Simulation summary

Crystal; Space group; Functional; Remark; Lattice thermal conductivity along a at 300 K by the Boltzmann equation in r2SCAN+U [W/(m K)]; Lattice thermal conductivity along b at 300 K by the Boltzmann equation in r2SCAN+U [W/(m K)]; Lattice thermal conductivity along c at 300 K by the Boltzmann equation in r2SCAN+U [W/(m K)]; Lattice thermal conductivity in its best direction at 300 K by the Boltzmann equation in r2SCAN+U [W/(m K)]; Mean lattice thermal conductivity with one isotope of each element at 300 K by the Boltzmann equation in r2SCAN+U [W/(m K)]
MoBO3; P6_3/m; r2SCAN+U; without scattering by spins; 22.85; 22.85; 37.54; 37.54; 29.64